| Crystal | Space group | System | Functional | Remark | Result | expt. |
|---|---|---|---|---|---|---|
| tetragonal Ba₂Zn₇Al | P-4m2 | Au-on-Zn substitution (site 4 of 5), doped with 7.14% gold | GGA-PBEsol | - | density of electronic states g(E) within roughly 0.4 eV on either side of the Fermi level 0.613 states/eV per atom | - |
| rhombohedral Ta₆Ru₇(10-11) slab | R-3m | 13.1-Å-thick slab | r²SCAN | - | density of electronic states g(E) within roughly 0.2 eV on either side of the Fermi level 0.889 states/eV per atom | - |
| hexagonal Cr₄GeC₂As(11-20) slab | P-6m2 | 5.9-Å-thick slab | r²SCAN | doubtful: it includes the strain energy of another functional's geometry | specific surface energy 1.7 J/m² | - |
| Ba4Mg3Ag | P4/mmm | - | GGA-PBEsol | - | heat of formation -0.1 eV atom⁻¹ | - |
| Heusler Co₂FeSi | - | W-on-Fe substitution, 1 of 8 replaced | r²SCAN | - | density of electronic states g(E) within roughly 0.4 eV on either side of the Fermi level 0.299 states/eV per atom; net μ_spin per cell 45.85 Bohr magnetons; highest spin magnetic moment among all atomic sites 3.111 Bohr magnetons | - |
| VGeSb | - | thin (100)-oriented layer, roughly 7 angstroms thick, using the ordered phase's crystallographic axes, outermost vanadium atoms replaced by tantalum | r²SCAN | - | calculated energy gap 0.0 eV | - |
| TiSn3S7Se | R3m | neutral Se interstitial, 24-atom cell | HSE06 | - | calculated largest energy gap near the Fermi level 0.228 eV; calculated highest occupied to lowest unoccupied eigenvalue gap 0.000 eV; net μ_spin per cell 0.000 Bohr magnetons; highest spin magnetic moment among all atomic sites 0.000 Bohr magnetons | - |
| Ni2Ge | P63/mmc | Fe substituting for Ni (11-fold site), 1 in 24 | SevenNet-l3i5 (machine-learned potential) | - | substitution energy E_sub 0.5 eV | - |
| tetragonal Ba₂MoO₄ | I4/mmm | neutral interstitial B atom, 35-atom host supercell, chemical potentials taken from the elemental phases | HSE06 | doubtful: it includes the strain energy of another functional's geometry | defect formation enthalpy ΔHf 7.3 eV | - |
| Hf5Mn4Ru | P4/mmm | (110) surface, 6.7 Å film | MACE-MPA-0 (machine-learned potential) | - | specific surface energy 2.0 J/m² | - |
| monoclinic Pb₄SnSSe₄ | C2/m | - | r2SCAN+SOC | doubtful: it includes the strain energy of another functional's geometry | heat of formation -0.5 eV atom⁻¹ | - |
| trigonal Ba₃SrFe₂O₉ | P-3m1 | neutral Fe vacancy defect, 45-atom host supercell, chemical potentials taken from the elemental phases | r2SCAN+rVV10 | not the ground state | defect formation enthalpy ΔHf 9.4 eV | - |
| rhombohedral BaSrLa₂CoTe₂O₁₂ | R3 | - | MACE-MPA-0 (machine-learned potential) | - | mean atomic volume 14 Å^3/atom | - |
| delafossite silver indium oxide | R-3m | Sb-on-In substitution, doped with 14.3% antimony | r2SCAN+rVV10 | - | calculated largest energy gap near the Fermi level 0.371 eV; calculated highest occupied to lowest unoccupied eigenvalue gap 0.371 eV | undoped AgInO2 (α, delafossite, R-3m): band gap 1.92 eV |
| trigonal Co₃Ni₂Cu₅ | P3m1 | - | EAM (force field) | - | C44 44.55 GPa; Poisson's ratio (Voigt–Reuss–Hill average) 0.320 | - |
| La2RhGe | Amm2 | neutral Rh interstitial, 24-atom cell | HSE06 | - | density of electronic states g(E) within roughly 0.4 eV on either side of the Fermi level 0.552 states/eV per atom | - |
| tetragonal Ga₂SiS | I-42d | - | HSE06 | - | bulk modulus B 72 GPa | - |
| TaNb3N5 | Cm | - | MS1 | doubtful: it includes the strain energy of another functional's geometry | heat of formation -1.1 eV atom⁻¹ | - |
| orthorhombic zirconium monogermanide(010) slab | Cmcm | 20.1-Å-thick slab | r²SCAN | - | WF 3.4 eV | - |
| orthorhombic GeSiCSn | Pmc2₁ | Ga-on-Si substitution, 1 of 8 replaced | HSE06 | - | density of electronic states g(E) within roughly 0.4 eV on either side of the Fermi level 0.068 states/eV per atom | - |
| Sr4MoAlO8 | Cmmm | - | MGGAC | doubtful: differences from other cells or methods may come from unequal k-meshes, smearings or other settings | highest spin magnetic moment among all atomic sites 0.793 Bohr magnetons | - |
| BiNbO4 | I41/a | neutral Nb-on-Bi antisite, 24-atom cell | r²SCAN | - | mean outward relaxation of the nearest neighbours around the defect -0.125 angstrom; maximum change in position of a host atom 0.155 angstrom | - |
| tetragonal Sc₂FeAu | P4/mmm | neutral Fe on the Au site, 32-atom host supercell, chemical potentials taken from the elemental phases | r²SCAN | doubtful: the cells may be in different spin or electronic states, so their differences needn't come from the stated change | defect formation enthalpy ΔHf 1.1 eV | - |
| tetragonal Ru₂PtGa₄ | I4/mmm | neutral interstitial He atom, 28-atom host supercell, chemical potentials taken from the elemental phases | r²SCAN | - | defect formation enthalpy ΔHf 1.3 eV | - |